DFT results

| Formula | Space group | Case | Theory | Remark | Softest optical mode frequency at q = 0 (negative if unstable) [1/cm] |
|---|---|---|---|---|---|
| In5BP2As4 | No. 1 | - | PET-OMAD-S+D3(BJ) (machine-learned potential) | - | 35.43 |
| LaRh2InBi | I4mm | - | PET-OMat-S (machine-learned potential) | - | 46.48 |
| HgSiNBi | P3m1 | - | MACE-MPA-0 (machine-learned potential) | - | 26.10 |
| CuW | No. 123 | - | r2SCAN meta-GGA | - | 157.8 |
| Cd2SeS | No. 115 | (001)-plane biaxial strain: +1.5%, cell clamped out of plane | SevenNet-0 (machine-learned potential) | - | 51.58 |
| dhcp Al | No. 194 | (0001)-plane biaxial strain: +3%, cell clamped out of plane | EAM (force field) | - | 87.94 |
| CdCo3O4 | No. 221 | - | PET-OMat-S (machine-learned potential) | not the ground state | 98.44 |
| ThNi2Ge2 | No. 139 | - | SevenNet-l3i5 (machine-learned potential) | - | -39.59 |